Calculated properties

Q: What does r2SCAN with spin–orbit coupling give for CsK2Sn2Br7 (Imm2, #44)?
A: The valence-band spin-splitting energy is 15 meV and the conduction band spin-splitting energy is 43 meV.

Q: What does r2SCAN with spin–orbit coupling give for RbAgThTe3 (Cmcm, #63)?
A: The valence-band spin-splitting energy is 0.00 meV, the VB spin-splitting coefficient α is 0.00 eV Å, the conduction band spin-splitting energy is 0.00 meV and the spin-splitting parameter α of the conduction band is 0.00 eV Å.

Q: What does r2SCAN with spin–orbit coupling give for NaMoO3F (P21/m, #11)?
A: The valence-band spin-splitting energy is 0.00 meV, the VB spin-splitting coefficient α is 0.00 eV Å, the conduction band spin-splitting energy is 0.00 meV and the spin-splitting parameter α of the conduction band is 0.00 eV Å.

Q: What does r2SCAN with spin–orbit coupling give for K4SnO4 (potassium orthostannate) (P-1, #2)?
A: The valence-band spin-splitting energy is 0.00 meV, the VB spin-splitting coefficient α is 0.00 eV Å, the conduction band spin-splitting energy is 0.00 meV and the spin-splitting parameter α of the conduction band is 0.00 eV Å.

Q: What does r2SCAN with spin–orbit coupling give for C20H13I (R-3, #148)?
A: The valence-band spin-splitting energy is 0.00 meV, the VB spin-splitting coefficient α is 0.00 eV Å, the conduction band spin-splitting energy is 0.00 meV and the spin-splitting parameter α of the conduction band is 0.00 eV Å.

Task: estimate the r2SCAN with spin–orbit coupling result for NaCu2AsSe4 (I-42m, #121).
Answer: valence-band spin-splitting energy 9 meV, VB spin-splitting coefficient α 0.29 eV Å and conduction band spin-splitting energy 0.00 meV

Q: What does r2SCAN with spin–orbit coupling give for BiInSe3 (R3m, #160)?
A: The valence-band spin-splitting energy is 140 meV, the VB spin-splitting coefficient α is 1.0 eV Å, the conduction band spin-splitting energy is 140 meV and the spin-splitting parameter α of the conduction band is 1.6 eV Å.

Q: What does r2SCAN with spin–orbit coupling give for Ca3Ga2Cl8 (C2/m)?
A: The valence-band spin-splitting energy is 0.00 meV, the VB spin-splitting coefficient α is 0.00 eV Å, the conduction band spin-splitting energy is 0.00 meV and the spin-splitting parameter α of the conduction band is 0.00 eV Å.

Task: estimate the r2SCAN with spin–orbit coupling result for NaAg2AsS4 (I-42m, #121).
Answer: valence-band spin-splitting energy 5 meV, VB spin-splitting coefficient α 0.17 eV Å and conduction band spin-splitting energy 0.00 meV

Q: What does r2SCAN with spin–orbit coupling give for Ca3Al2Sb4 (Pnnm, #58)?
A: The valence-band spin-splitting energy is 0.00 meV, the VB spin-splitting coefficient α is 0.00 eV Å, the conduction band spin-splitting energy is 0.00 meV and the spin-splitting parameter α of the conduction band is 0.00 eV Å.

Q: What does r2SCAN with spin–orbit coupling give for BiCuSCl2 (Cmcm)?
A: The valence-band spin-splitting energy is 0.00 meV, the VB spin-splitting coefficient α is 0.00 eV Å, the conduction band spin-splitting energy is 0.00 meV and the spin-splitting parameter α of the conduction band is 0.00 eV Å.

Task: estimate the r2SCAN with spin–orbit coupling result for NaAsSe3 (P21).
Answer: valence-band spin-splitting energy 40 meV, conduction band spin-splitting energy 0.00 meV and spin-splitting parameter α of the conduction band 0.12 eV Å